First-principles data

Calculations on a P atom occupying a Ge lattice site (site 1 of 5) in Ge₅Si₉ in #160 (1 in 15) with AM05 yield a calculated largest gap near EF of 0.421 eV and a calculated energy of the lowest unoccupied state relative to the highest occupied state of 0.000 eV.